Simulation summary

rev-vdW-DF2 gives Ge2TeSe in Pmc2_1, #26 an energy of formation of -0.14 eV/atom.
DFT (PBEsol) gives SiAs2O7 in P2_1/c, #14 an energy of formation of -1.58 eV/atom.
r2SCAN+SOC predicts that Li4Ag2InBi in R3m, #160 (remark: doubtful: it includes the strain energy of another functional's geometry) has an energy of formation of -0.34 eV/atom.
DFT (PBE) gives BaCuZnAs2 in I-4m2, #119 an energy of formation of -0.57 eV/atom.
SevenNet-l3i5 (machine-learned potential) predicts that SnHf2SiO8 in P-1 has an energy of formation of -2.73 eV/atom.
PET-MAD-S 1.6 (machine-learned potential) predicts that In3AlP3Sb in Aem2, #39 has an energy of formation of -0.37 eV/atom.
DFT (PBE) gives AgCu3O2 in R-3m, #166 an energy of formation of -0.35 eV/atom.
r2SCAN meta-GGA gives Li3Cl2Br in P3m1, #156 (remark: doubtful: it includes the strain energy of another functional's geometry) an energy of formation of -1.98 eV/atom.
DFT-LDA predicts that a sheet of NaBiAsBr in R3m (1 layer) (remark: doubtful: it includes the strain energy of another functional's geometry) has an energy of formation of -0.54 eV/atom.
SevenNet-l3i5 (machine-learned potential) predicts that Sc2AlIn3N6 in C2/m, #12 has an energy of formation of -0.65 eV/atom.
DFT (PBE) gives InGaPSb in R3m, #160 an energy of formation of -0.08 eV/atom.
PET-MAD-S 1.6 (machine-learned potential) predicts that W5Ge2Si8 in I4mm, #107 has an energy of formation of -0.21 eV/atom.
vdW-DF-C09 gives Ni3Ga4 in C2/m an energy of formation of -0.26 eV/atom.
SevenNet-l3i5 (machine-learned potential) gives TiNbSi2 in Immm, #71 an energy of formation of -0.43 eV/atom.
PBE+D3(BJ) gives Bi4InSbTe9 in Cm an energy of formation of -0.21 eV/atom.
DFT (PBE) gives W2MoReS8 in Pmm2, #25 (remark: doubtful: it includes the strain energy of another functional's geometry) an energy of formation of -0.69 eV/atom.
SevenNet-0 (machine-learned potential) gives Hf4Ta3NbRe4 in P2/m, #10 an energy of formation of -0.21 eV/atom.
DFT (PBE) predicts that Hf2CSi in Pmc21 (remark: doubtful: it includes the strain energy of another functional's geometry) has an energy of formation of -0.40 eV/atom.
optB86b-vdW gives Si2GeP4 in P2_1/m, #11 (remark: doubtful: it includes the strain energy of another functional's geometry) an energy of formation of 0.16 eV/atom.
r2SCAN meta-GGA predicts that Ru3RhAl4 in Im-3m, #229 has an energy of formation of -0.85 eV/atom.
DFT (PBE) predicts that PtCuAl4 in Cmme, #67 (remark: doubtful: it includes the strain energy of another functional's geometry) has an energy of formation of -0.38 eV/atom.
PET-OMat-S (machine-learned potential) gives HfTaSe4 in P2/m, #10 (remark: doubtful: it includes the strain energy of another functional's geometry) an energy of formation of -1.02 eV/atom.
MACE-MPA-0 (machine-learned potential) predicts that Mg2AlInP2O10 in P2_1, #4 has an energy of formation of -2.61 eV/atom.
PBE+D3(BJ) gives Nb2W2S6TeSe in Pm, #6 an energy of formation of -0.92 eV/atom.
PET-OMAD-S (machine-learned potential) gives TaWMo10 in I4/mmm, #139 an energy of formation of -0.04 eV/atom.
PET-MAD-S 1.6 (machine-learned potential) predicts that GaSb has an energy of formation of -0.24 eV/atom. When GaSb (F-43m) is measured, the formation enthalpy is -41.8 kJ/mol (298 K).
SevenNet-l3i5+D3(BJ) (machine-learned potential) gives GaAl4As4P in I-4, #82 an energy of formation of -0.45 eV/atom.
RPBE predicts that Cd3ZnTe3Se in R3m, #160 (remark: doubtful: it includes the strain energy of another functional's geometry) has an energy of formation of -0.52 eV/atom.
SevenNet-0 (machine-learned potential) predicts that MgZnIn4S8 in F-43m has an energy of formation of -0.70 eV/atom.
revPBE gives CsH2PO4 in P2_1/m, #11 (remark: doubtful: it includes the strain energy of another functional's geometry) an energy of formation of -1.73 eV/atom. In the lab, it shows a formation enthalpy of -374 kcal/mol (298 K).
DFT (PBEsol) predicts that TiTaGe2Si2 in C2, #5 has an energy of formation of -0.50 eV/atom.
AM05 predicts that WVC2 in Pmm2, #25 (remark: doubtful: it includes the strain energy of another functional's geometry) has an energy of formation of -0.13 eV/atom.